First-principles data

Formula  Functional  Remark  Thermochemical onset at 0 K [eV]
gas-phase dissociative ionization e⁻ + Si(NHtBu)2 → Si(NHtBu)⁺ + NHtBu + 2 e⁻  PBE0-D3(BJ)//ωB97X-D3(BJ)  not checked against measurements  10.12
process e⁻ + Rh(C<sub>2</sub>H<sub>4</sub>)<sub>2</sub> → Rh(C<sub>2</sub>H<sub>4</sub>)⁻ + C<sub>2</sub>H<sub>4</sub> (DEA, gas phase)  B2GP-PLYP-D3(BJ)//ωB97X-D3(BJ)  not checked against measurements  1.26